According to TPSS, MnP-type NiGe (+2% equibiaxial strain in (001)) has a density of states N(E) averaged over approximately E$_F$ ± 0.2 eV of 0.279 states/eV per atom. At the HSE06 level, hexagonal close-packed Ti (remark: doubtful: the average over energy may be far from the value at the Fermi level itself, and can even change the other way) shows a density of states N(E) averaged over approximately E$_F$ ± 0.2 eV of 0.519 states/eV per atom.